Simulation summary

1. CH2OH on EtCp-precovered Ru(10-15) (1.8 EtCp/nm²), in-plane cell area 1.69 nm²: optB88-vdW//rev-vdW-DF2 (remark: the same calculation in rev-vdW-DF2 missed its lab check on clean surfaces; the clean surface's cell may differ in width) adsorption energy difference from the bare surface (positive if weaker) 0.34 eV
2. N2O_ad on the rhodium (111) facet already bearing Cp ligands at a surface density of 1.9 nm⁻², in-plane cell area 1.57 nm²: rev-vdW-DF2 (remark: this method missed its lab check on clean surfaces; the clean surface's cell may differ in width) adsorption energy difference from the bare surface (positive if weaker) -0.16 eV
3. AlI3 adsorbed on Al-terminated Al3Ti(110) with 17.1 × 10¹⁴ atoms/cm² of predeposited Al, in-plane cell area 1.4 nm²: RPBE//rev-vdW-DF2 (remark: the same calculation in rev-vdW-DF2 missed its lab check on clean surfaces; the surface itself rearranges; an adsorbed state may be short-lived; it may split as it lands) adsorption energy difference from the bare surface (positive if weaker) 0.81 eV
4. chd adsorbed on Ir(111) precovered with 3.1 acac per nm², 1.61 nm² cell, acac: acetylacetonate, chd: 1,3-cyclohexadiene: optB88-vdW//rev-vdW-DF2 (remark: the same calculation in rev-vdW-DF2 missed its lab check on clean surfaces; the layer has a lower arrangement that the search missed; the search may have missed a lower arrangement of the layer; the clean surface's cell may differ in width; it binds differently on the clean surface) adsorption energy difference from the bare surface (positive if weaker) 1.83 eV